With RPBE//r2SCAN+rVV10, we obtain for the etch step (*O)2SiF2 + HF(g) → (*O)SiF3 + *OH (HF breaking the Si-O back bond, with a neighbouring group of the surface as the proton's relay; once the site has reacted with 1 HF) on amorphous SiO<sub>2</sub> with a free OH density of 1.4 nm⁻² (1.45 nm² slab cell, reaction at the Si with starting bonds of 1.58 and 1.58 Å to F and 1.59 and 1.61 Å to O, of which the 1.61 Å one is cleaved) (remark: r2SCAN+rVV10 missed its lab check on barriers; a higher saddle may lie on the way; one patch of a glass that a learned potential made; one site of one small amorphous model; other bonds change too; the surface is metastable, as it has a lower form) an E<sub>a</sub> (from the adsorbed state) of 1.20 eV, a barrier height relative to the separated reactants of 1.25 eV, an E<sub>a</sub>,rev of 1.91 eV and a ΔE‡_overall (maximum of E<sub>j</sub> − E<sub>i</sub> with state j after state i) of 1.25 eV.
With rev-vdW-DF2//r2SCAN+rVV10, we obtain for the etch step (*Ge)2GeF2 + H2O(g) → (*Ge)GeF2(OH) + *GeH (H2O breaking the Ge-Ge back bond; once the site has reacted with 1 HF) on Ge(111):H (1 H per top Ge) (A<sub>cell</sub> = 1.25 nm²) (remark: r2SCAN+rVV10 missed its lab check on barriers) an E<sub>a</sub> (from the adsorbed state) of 1.42 eV, a barrier height relative to the separated reactants of 1.12 eV and an E<sub>a</sub>,rev of 0.86 eV.
With ωB97M-V//r2SCAN+rVV10, we obtain for the etch step (*N)SiF3 + HF(g) + HF(g) → *NH + HF(g) + SiF4(g) (HF breaking the last Si-N back bond, with a second HF as the proton's relay; once the site has reacted with 2 HF; the site also has a dative bond) on Si<sub>3</sub>N<sub>4</sub>(0001) (β phase) covered by NH<sub>2</sub> at 6.0 per nm² and NH at 6.0 per nm² (1.50 nm² slab cell) (remark: r2SCAN+rVV10 missed its lab check on barriers; a higher saddle may lie on the way; a lower path may exist; other bonds change too; the reference surface relaxed to a lower form; the saddle covers only a later part of the step) an E<sub>a</sub> from the adsorbed state of 2.01 eV.
Calculations on the reaction SiH2Cl2(g) → SiHCl2* + H* (dissociative adsorption) at the two atoms of one dimer (bare Si and bare Si) on clean Si(001)-2×1, strained by +1.5% in its plane (2.44 nm² cell) with r2SCAN+rVV10 (remark: this method missed its lab check on barriers) yield an E<sub>a</sub> from the adsorbed state of 0.24 eV and an overall barrier height, largest energy difference between any state and a later, higher one of 0.24 eV.
With HSE06-D3(BJ)//r2SCAN+rVV10 with a CCSD(T) cluster correction, we obtain for the reaction Br* + H* → HBr(g) (recombinative desorption) at the two atoms of the upper terrace's last dimer (Si-Br and Ge-H) on otherwise H-covered Si(001)-2×1 with rebonded SB steps (4.73 nm² cell) (remark: r2SCAN+rVV10 missed its lab check on barriers; a lower path may exist; no saddle was found) a forward reaction barrier, E<sub>a</sub>,fwd of 2.67 eV.
Calculations on the reaction Mg-O + NH3 → Mg-NH2 + H-O of one molecule with one Mg-O bond in amorphous CaMgSi2O6 (at one 1.97 Å bond picked for a low product, with the attacked Mg bonded to 4 O, and the leaving O to 1 Si and 2 Mg at angles of 112° and 125° to the bond) with r2SCAN on r2SCAN+rVV10 geometries (remark: barely checked against measurements; a learned potential made the glass; other bonds change too; probably about 0.2 eV too low, to judge by coupled cluster on molecules; the search is unsure in glasses with a metal; includes the molecule's move from another atom, where it may react more easily; the attacked bond doesn't fully break) yield an activation energy E<sub>a</sub> from the lowest-energy pre-reaction state at the bond of 1.49 eV.
With HSE06-D3(BJ)//r2SCAN+rVV10, we obtain for the ligand transfer F* + SiCl2(CH3)2 → Cl* + SiFCl(CH3)2, which hands Cl to a top Ga atom (originally bonded to 6 F) on sixfold-coordinated site on GaF<sub>3</sub>(01-12) (2.01 nm² slab cell) (remark: r2SCAN+rVV10 missed its lab check on barriers; a barrierless path may exist; a lower path may exist; the barrier may be largely the molecule's release from another site; the saddle may be that of another motion) an E<sub>a</sub> from the adsorbed state of 0.89 eV, a TS energy relative to separated reactants of -0.09 eV, a barrier for the reverse step, starting from the adsorbed products of 1.73 eV and an effective barrier including desorption, defined as the largest rise from any state to a later state of 1.14 eV.